## tetragonal LiFeP (space group P4/nmm, #129), neutral phosphorus vacancy (V_P), 24-atom cell
GGA-PBEsol results
mean radial displacement of the defect's first coordination shell (positive outward): -0.126 angstrom
largest host-atom relaxation distance: 0.126 angstrom

## monoclinic NbWSi₄ (space group P2₁/m, #11)
GGA-PBEsol results
density of states within about 0.4 eV of the Fermi energy: 0.257 states/eV per atom